HSE06 hybrid DFT run on ordered ZrSi0.25Ge0.75Te0.5Se0.5 [Fmm2] finished: energy of mixing from Zr2Si2TeSe and Zr2Ge2TeSe in the P4mm structure = 2.896 meV/atom
SCAN run on Zr2SiGeTeSe [Pmm2] (remark: doubtful: it includes the strain energy of another functional's geometry) finished: energy of mixing from Zr2Si2TeSe and Zr2Ge2TeSe in the P4mm structure = 7.276 meV/atom